Relaxed structures from a DFT study of Cu on Zn's site at the perfect screw dislocation in ZnS (F-43m)

They can include metastable forms and reference structures, such as a clean host or a free molecule. Learned potentials proposed many of the starting structures, and made any amorphous part.

The defect in the dipole's cell (CuS288Zn287, charge -1), relaxed in r2SCAN:
576
Lattice="20.1315 -18.6379 1.9058 19.5898 18.6379 -1.9058 0 0 15.2456" pbc="T T T"
Zn 13.942 9.68 -0.689
Zn 27.185 9.739 -0.745
Zn 24.977 6.632 -0.649
S 24.979 8.967 -0.601
S 13.939 11.996 -0.639
S 22.778 5.847 -0.537
Zn 18.359 6.577 -0.53
S 18.361 8.907 -0.54
Zn 20.554 9.705 -0.511
S 20.548 12.036 -0.394
Zn 16.121 12.783 -0.439
Zn 22.739 12.832 -0.43
S 16.089 15.099 -0.187
S 22.697 15.162 -0.202
Zn 18.258 15.901 -0.13
S 1.878 -0.384 0.17
Zn 4.055 0.425 0.219
Zn 37.148 0.342 0.261
Zn 11.922 -2.743 0.399
S 34.973 -0.458 0.362
S 8.47 -0.35 0.41
S 4.031 2.749 0.445
S 29.673 -3.418 0.487
Zn 6.22 3.539 0.617
Zn 29.657 -5.716 0.745
Zn 32.717 3.434 0.653
S 6.226 5.866 0.663
Zn 30.532 0.297 0.778
S 30.517 2.661 0.85
S 32.71 5.782 0.791
Zn 8.435 6.621 0.88
Zn 10.633 9.747 0.936
Zn 28.296 6.607 1.025
Zn 9.795 -5.765 1.128
S 10.656 2.682 1.063
S 12.851 5.785 1.117
S 28.29 8.947 1.133
Zn 10.636 0.356 1.157
S 26.085 5.862 1.241
S 15.054 8.888 1.229
S 7.593 -6.559 1.309
Zn 12.866 3.451 1.266
Zn 26.09 3.527 1.29
Zn 15.054 6.561 1.276
Zn 23.866 9.734 1.321
S 9.81 -3.431 1.362
S 17.286 2.681 1.442
S 19.472 5.813 1.382
Zn 21.668 6.61 1.371
S 21.669 8.943 1.387
Zn 17.248 9.679 1.363
Cu 31.802 -2.789 1.499
S 28.333 -0.353 1.496
S 23.893 2.748 1.462
Zn 19.48 3.481 1.49
S 17.244 12.004 1.462
S 23.861 12.068 1.453
Zn 19.429 12.804 1.524
Zn 5.29 -2.665 1.638
S 15.13 -0.458 1.567
S 21.744 -0.384 1.738
Zn 17.318 0.352 1.655
Zn 23.933 0.42 1.687
Zn 21.57 15.935 1.734
S 19.391 15.13 1.752
S 19.666 -3.511 2.056
Zn 15.259 -2.763 2.072
Zn 21.855 -2.704 2.074
S 5.168 -0.359 2.107
S 38.298 -0.417 2.131
Zn 0.756 0.388 2.098
S 26.304 -3.443 2.216
Zn 19.742 -15.161 2.324
S 17.519 -6.637 2.346
Zn 19.711 -5.838 2.284
S 13.086 -3.557 2.31
Zn 28.519 -2.636 2.269
Zn 33.795 0.295 2.327
Zn 7.337 0.451 2.318
S 17.554 -15.958 2.375
S 19.744 -12.826 2.43
Zn 21.938 -12.028 2.44
S 21.942 -9.695 2.422
Zn 17.524 -8.969 2.447
S 24.135 -6.568 2.352
Zn 15.323 -12.089 2.537
Zn 24.142 -8.899 2.486
Zn 26.343 -5.775 2.456
S 33.832 2.658 2.525
S 7.336 2.768 2.534
S 15.327 -9.753 2.58
Zn 13.107 -5.874 2.553
S 31.651 -0.522 2.568
S 28.563 -9.687 2.673
S 30.759 -6.569 2.707
Zn 31.606 6.577 2.723
Zn 29.412 3.468 2.795
S 9.541 5.819 2.816
Zn 10.903 -8.922 2.866
Zn 9.539 3.486 2.923
S 29.401 5.815 2.9
S 11.738 8.923 2.874
S 10.904 -6.584 2.988
Zn 11.746 6.592 2.993
Zn 13.945 9.675 3.119
Zn 27.185 9.739 3.065
Zn 6.472 -5.788 3.247
Zn 32.956 -5.807 3.151
S 11.807 -0.52 3.214
S 13.97 2.653 3.204
S 27.2 2.764 3.184
S 16.163 5.78 3.198
Zn 24.978 6.632 3.16
S 24.98 8.968 3.21
S 13.944 11.993 3.164
Zn 16.168 3.448 3.325
S 22.779 5.848 3.274
Zn 18.359 6.577 3.28
S 18.362 8.907 3.27
Zn 20.555 9.705 3.299
S 32.932 -3.522 3.388
Zn 8.591 -2.621 3.423
Zn 13.984 0.312 3.423
Zn 27.222 0.436 3.401
S 20.592 2.717 3.408
Zn 22.786 3.515 3.363
S 20.549 12.036 3.416
Zn 16.128 12.778 3.373
Zn 22.74 12.833 3.381
S 6.423 -3.449 3.494
S 18.443 -0.418 3.591
S 25.036 -0.357 3.612
Zn 20.631 0.389 3.62
S 16.105 15.097 3.63
S 22.697 15.163 3.609
Zn 35.08 -2.778 3.655
Zn 18.274 15.903 3.683
Zn 18.554 -2.736 3.939
S 16.372 -3.543 3.997
S 22.973 -3.474 4.009
S 1.88 -0.383 3.981
Zn 4.056 0.426 4.03
Zn 25.168 -2.667 4.065
Zn 37.164 0.348 4.068
S 20.863 -15.921 4.216
S 20.823 -6.602 4.203
Zn 16.41 -5.868 4.247
Zn 23.02 -5.803 4.235
Zn 11.922 -2.743 4.21
S 34.992 -0.456 4.167
S 8.47 -0.35 4.221
Zn 16.431 -15.196 4.302
Zn 23.05 -15.12 4.26
S 23.051 -12.79 4.348
Zn 18.631 -12.065 4.342
S 18.635 -9.73 4.35
Zn 20.831 -8.933 4.32
S 29.664 -3.426 4.348
S 4.032 2.75 4.256
S 16.436 -12.855 4.426
S 25.252 -9.668 4.409
S 14.219 -6.651 4.447
S 27.453 -6.556 4.399
Zn 6.221 3.54 4.428
Zn 25.248 -11.998 4.46
Zn 14.218 -8.981 4.499
Zn 30.548 0.356 4.511
Zn 32.722 3.446 4.457
S 6.226 5.867 4.475
Zn 27.459 -8.887 4.55
Zn 29.662 -5.748 4.568
S 32.713 5.791 4.604
S 12.01 -9.72 4.741
S 30.514 2.698 4.673
Zn 8.435 6.619 4.692
Zn 10.636 9.731 4.75
Zn 28.296 6.608 4.834
Zn 9.795 -5.764 4.939
S 10.656 2.682 4.875
S 12.851 5.785 4.927
S 28.29 8.948 4.944
Zn 10.636 0.356 4.968
S 15.055 8.886 5.038
S 7.593 -6.559 5.12
Zn 12.866 3.45 5.076
Zn 26.089 3.532 5.098
S 26.085 5.865 5.053
Zn 15.055 6.558 5.087
Zn 23.867 9.734 5.132
S 9.81 -3.43 5.173
S 19.472 5.813 5.193
Zn 21.668 6.61 5.181
S 21.669 8.943 5.198
Zn 17.25 9.675 5.174
Zn 31.807 -2.741 5.282
S 28.351 -0.334 5.314
S 17.285 2.681 5.253
S 23.893 2.75 5.273
Zn 19.479 3.481 5.3
S 17.247 12.002 5.274
S 23.862 12.068 5.265
Zn 19.433 12.802 5.336
Zn 5.29 -2.665 5.449
S 15.13 -0.458 5.378
S 21.743 -0.383 5.548
Zn 17.318 0.352 5.465
Zn 23.929 0.422 5.497
Zn 21.574 15.935 5.547
S 19.395 15.128 5.567
S 19.666 -3.51 5.867
Zn 15.258 -2.763 5.883
Zn 21.854 -2.703 5.884
S 5.168 -0.359 5.918
S 38.304 -0.415 5.942
Zn 0.762 0.39 5.91
S 26.283 -3.444 6.028
Zn 19.746 -15.158 6.135
Zn 19.711 -5.837 6.095
S 13.086 -3.557 6.122
Zn 28.458 -2.608 6.091
Zn 33.834 0.303 6.112
Zn 7.337 0.45 6.13
S 17.558 -15.954 6.185
S 19.746 -12.824 6.241
S 21.943 -9.694 6.233
S 17.52 -6.636 6.157
S 24.135 -6.567 6.164
Zn 15.326 -12.085 6.347
Zn 21.94 -12.026 6.251
Zn 17.525 -8.967 6.258
Zn 24.142 -8.898 6.298
Zn 26.342 -5.778 6.272
S 31.659 -0.511 6.328
S 33.83 2.655 6.332
S 7.336 2.768 6.346
S 15.328 -9.75 6.392
Zn 13.107 -5.873 6.364
S 28.562 -9.687 6.485
S 30.764 -6.578 6.529
Zn 31.606 6.58 6.535
Zn 29.402 3.482 6.611
S 9.541 5.818 6.628
Zn 10.903 -8.921 6.677
Zn 9.539 3.485 6.735
S 29.399 5.824 6.716
S 11.74 8.918 6.688
S 10.904 -6.583 6.799
Zn 11.747 6.587 6.805
Zn 13.947 9.665 6.93
Zn 27.185 9.74 6.877
Zn 32.97 -5.858 6.962
S 11.807 -0.52 7.026
S 13.97 2.652 7.015
S 27.194 2.771 6.998
S 16.163 5.779 7.009
Zn 24.977 6.634 6.971
S 24.979 8.969 7.021
S 13.948 11.987 6.978
Zn 6.472 -5.788 7.058
Zn 16.168 3.446 7.137
S 22.778 5.848 7.085
Zn 18.36 6.575 7.092
S 18.362 8.906 7.082
Zn 20.556 9.704 7.111
S 32.944 -3.549 7.219
Zn 8.591 -2.621 7.234
Zn 13.984 0.311 7.235
Zn 27.212 0.445 7.207
S 20.591 2.718 7.219
Zn 22.784 3.516 7.174
S 20.55 12.035 7.228
Zn 16.134 12.774 7.184
Zn 22.741 12.832 7.193
S 6.423 -3.449 7.305
S 18.442 -0.418 7.402
S 25.031 -0.355 7.422
Zn 20.629 0.389 7.431
S 16.1 15.095 7.44
S 22.698 15.162 7.422
Zn 35.112 -2.765 7.458
Zn 18.274 15.901 7.496
S 16.372 -3.543 7.808
S 22.969 -3.474 7.821
Zn 18.553 -2.736 7.75
S 1.881 -0.384 7.793
Zn 4.058 0.426 7.842
Zn 25.159 -2.663 7.886
Zn 37.17 0.348 7.878
S 20.864 -15.919 8.028
S 20.822 -6.602 8.014
Zn 23.018 -5.803 8.048
Zn 11.922 -2.743 8.021
S 34.99 -0.457 7.971
S 8.47 -0.35 8.033
Zn 16.434 -15.196 8.111
Zn 23.052 -15.119 8.071
Zn 20.831 -8.934 8.132
Zn 16.41 -5.868 8.058
S 4.031 2.75 8.068
S 16.435 -12.857 8.237
S 23.051 -12.789 8.16
Zn 18.631 -12.066 8.153
S 18.635 -9.731 8.161
S 25.252 -9.668 8.221
S 27.454 -6.556 8.212
S 29.665 -3.425 8.161
Zn 6.22 3.539 8.24
Zn 25.248 -11.998 8.272
Zn 14.218 -8.98 8.311
S 14.219 -6.651 8.259
Zn 32.721 3.441 8.267
S 6.225 5.866 8.286
Zn 27.46 -8.889 8.364
Zn 29.662 -5.753 8.39
Zn 30.506 0.345 8.357
S 32.71 5.785 8.414
S 30.513 2.682 8.474
Zn 8.434 6.617 8.504
S 12.01 -9.718 8.554
Zn 28.293 6.612 8.649
Zn 10.635 9.726 8.564
S 10.656 2.681 8.686
S 12.851 5.782 8.739
Zn 9.795 -5.764 8.751
Zn 10.636 0.355 8.78
S 15.056 8.882 8.85
S 28.289 8.951 8.757
S 7.593 -6.558 8.932
Zn 12.866 3.448 8.888
Zn 26.083 3.534 8.913
S 26.083 5.867 8.865
Zn 15.055 6.555 8.899
Zn 23.866 9.734 8.944
S 9.81 -3.43 8.985
S 19.472 5.812 9.005
Zn 21.667 6.609 8.994
S 21.669 8.942 9.01
Zn 17.25 9.674 8.986
Zn 31.779 -2.739 9.125
S 28.332 -0.351 9.119
S 17.285 2.681 9.065
S 23.889 2.751 9.085
Zn 19.479 3.481 9.113
S 17.247 12 9.086
S 23.861 12.068 9.077
Zn 19.433 12.802 9.147
S 15.13 -0.458 9.19
Zn 5.291 -2.666 9.261
Zn 17.317 0.352 9.278
Zn 23.925 0.424 9.31
S 21.74 -0.384 9.359
S 19.393 15.127 9.379
Zn 21.572 15.934 9.358
S 19.662 -3.511 9.678
Zn 15.259 -2.763 9.695
Zn 21.849 -2.703 9.696
S 5.168 -0.359 9.73
Zn 0.76 0.388 9.722
S 26.283 -3.447 9.838
S 38.3 -0.418 9.754
Zn 19.746 -15.159 9.947
Zn 19.709 -5.838 9.907
S 13.086 -3.557 9.933
Zn 28.466 -2.626 9.933
Zn 33.836 0.303 9.927
Zn 7.337 0.449 9.942
S 17.556 -15.956 9.996
S 21.942 -9.695 10.045
S 17.518 -6.638 9.968
S 24.133 -6.569 9.975
S 19.744 -12.825 10.053
Zn 21.939 -12.028 10.063
Zn 17.524 -8.969 10.069
Zn 24.141 -8.9 10.11
Zn 26.339 -5.781 10.087
S 31.661 -0.517 10.132
S 33.828 2.652 10.142
Zn 15.324 -12.088 10.158
S 15.327 -9.753 10.203
Zn 13.107 -5.873 10.176
S 7.335 2.766 10.157
S 28.561 -9.689 10.297
S 30.764 -6.584 10.341
Zn 31.605 6.577 10.347
Zn 29.399 3.475 10.422
S 9.54 5.815 10.44
Zn 10.903 -8.92 10.489
Zn 9.539 3.483 10.547
S 29.399 5.817 10.525
S 11.739 8.913 10.5
S 10.903 -6.583 10.611
Zn 11.746 6.584 10.617
Zn 13.946 9.662 10.743
Zn 27.184 9.74 10.69
Zn 32.969 -5.866 10.779
S 11.807 -0.52 10.838
S 13.97 2.652 10.827
S 27.193 2.764 10.807
S 16.162 5.78 10.823
Zn 24.976 6.634 10.785
S 24.979 8.969 10.834
S 13.949 11.979 10.786
Zn 6.472 -5.788 10.87
Zn 16.168 3.447 10.949
S 22.777 5.848 10.898
Zn 18.359 6.576 10.904
S 18.361 8.906 10.895
Zn 20.555 9.704 10.923
S 32.94 -3.558 11.019
Zn 8.591 -2.621 11.046
Zn 13.984 0.311 11.047
Zn 27.208 0.439 11.026
S 20.591 2.717 11.032
Zn 22.784 3.516 10.988
S 20.549 12.035 11.041
Zn 16.13 12.778 10.996
Zn 22.739 12.832 11.005
S 6.423 -3.45 11.117
S 18.442 -0.418 11.214
S 25.026 -0.359 11.231
Zn 20.629 0.388 11.245
S 22.697 15.162 11.234
Zn 35.107 -2.769 11.276
S 16.096 15.095 11.253
Zn 18.265 15.9 11.308
S 16.372 -3.544 11.62
S 22.964 -3.477 11.63
Zn 18.553 -2.737 11.563
S 1.878 -0.385 11.606
Zn 25.156 -2.668 11.697
Zn 37.165 0.345 11.693
Zn 4.055 0.424 11.654
S 20.862 -15.921 11.84
S 20.819 -6.604 11.825
Zn 11.922 -2.743 11.833
S 34.984 -0.46 11.784
S 8.47 -0.35 11.845
Zn 16.433 -15.197 11.924
Zn 23.05 -15.121 11.883
Zn 20.829 -8.936 11.944
Zn 16.41 -5.868 11.87
Zn 23.016 -5.805 11.86
S 4.03 2.749 11.879
S 16.433 -12.859 12.048
S 23.05 -12.791 11.971
Zn 18.629 -12.067 11.965
S 18.633 -9.733 11.973
S 25.251 -9.67 12.032
S 27.453 -6.559 12.023
S 29.661 -3.427 11.966
Zn 25.247 -12 12.084
Zn 14.217 -8.981 12.122
S 14.218 -6.652 12.07
Zn 32.721 3.437 12.083
Zn 6.219 3.538 12.052
S 6.224 5.864 12.098
Zn 27.459 -8.891 12.177
Zn 29.662 -5.753 12.205
Zn 30.488 0.345 12.201
S 32.71 5.782 12.225
S 30.511 2.681 12.283
Zn 8.433 6.616 12.316
S 12.01 -9.721 12.364
Zn 10.633 9.731 12.374
S 10.656 2.681 12.498
Zn 28.294 6.606 12.461
Zn 9.795 -5.764 12.563
Zn 10.636 0.355 12.591
S 12.85 5.783 12.552
S 28.289 8.947 12.568
S 7.592 -6.558 12.744
Zn 12.865 3.449 12.7
Zn 26.086 3.53 12.726
S 26.084 5.863 12.676
Zn 15.054 6.559 12.712
S 15.053 8.886 12.666
S 9.81 -3.431 12.797
S 19.471 5.812 12.817
Zn 21.667 6.61 12.806
S 21.669 8.942 12.822
Zn 17.247 9.677 12.798
Zn 23.866 9.734 12.756
S 28.324 -0.374 12.925
S 17.285 2.681 12.877
S 23.891 2.748 12.896
Zn 19.479 3.481 12.925
S 17.243 12.003 12.899
S 23.861 12.068 12.888
Zn 31.79 -2.767 12.967
S 15.13 -0.458 13.002
Zn 19.428 12.803 12.959
Zn 5.29 -2.666 13.072
Zn 17.318 0.351 13.09
Zn 23.928 0.42 13.125
S 21.741 -0.385 13.172
S 19.391 15.128 13.189
Zn 21.57 15.934 13.17
S 19.665 -3.511 13.491
Zn 15.259 -2.764 13.507
Zn 21.854 -2.705 13.511
S 5.168 -0.359 13.541
Zn 0.754 0.386 13.535
S 26.273 -3.453 13.64
S 38.295 -0.418 13.569
Zn 19.71 -5.838 13.719
S 13.086 -3.558 13.745
Zn 33.83 0.3 13.749
S 17.553 -15.958 13.808
Zn 19.743 -15.161 13.759
S 17.518 -6.638 13.78
S 24.129 -6.573 13.786
Zn 28.476 -2.67 13.782
Zn 7.337 0.45 13.753
S 19.742 -12.827 13.864
Zn 21.937 -12.03 13.874
S 21.94 -9.698 13.856
Zn 17.524 -8.969 13.881
Zn 24.139 -8.902 13.922
Zn 26.335 -5.782 13.899
S 31.661 -0.519 13.947
Zn 15.323 -12.089 13.971
S 15.326 -9.754 14.014
Zn 13.107 -5.874 13.988
S 33.828 2.652 13.956
S 7.335 2.767 13.969
S 28.561 -9.692 14.108
S 30.766 -6.587 14.147
Zn 29.406 3.468 14.242
Zn 31.605 6.575 14.159
Zn 10.903 -8.922 14.301
S 9.541 5.817 14.251
S 29.401 5.813 14.337
S 11.738 8.919 14.312
S 10.903 -6.584 14.422
Zn 9.539 3.485 14.358
Zn 11.746 6.591 14.429
Zn 32.972 -5.836 14.58
S 11.807 -0.52 14.649
S 13.97 2.652 14.639
S 27.196 2.76 14.617
S 16.163 5.78 14.634
Zn 6.472 -5.788 14.682
S 32.915 -3.562 14.844
Zn 27.219 0.432 14.832
S 20.592 2.716 14.843
Zn 16.168 3.448 14.76
Zn 22.786 3.515 14.799
S 6.423 -3.449 14.929
Zn 8.591 -2.621 14.858
Zn 13.984 0.312 14.858
S 18.443 -0.418 15.026
S 25.033 -0.362 15.044
Zn 35.055 -2.773 15.087
Zn 20.631 0.388 15.056
S 16.372 -3.544 15.431
S 22.972 -3.476 15.445
Zn 18.554 -2.737 15.375
Zn 25.172 -2.673 15.512
S 20.821 -6.604 15.637
S 20.861 -15.922 15.651
Zn 16.431 -15.198 15.738
Zn 23.049 -15.122 15.695
Zn 16.41 -5.868 15.682
Zn 23.018 -5.804 15.671
S 23.049 -12.792 15.782
Zn 18.629 -12.067 15.777
S 18.634 -9.733 15.784
S 25.25 -9.672 15.843
Zn 20.83 -8.935 15.755
S 27.451 -6.562 15.83
S 16.433 -12.859 15.86
Zn 25.247 -12 15.895
Zn 14.217 -8.982 15.934
S 14.219 -6.652 15.882
Zn 27.458 -8.888 15.986
S 12.01 -9.722 16.176
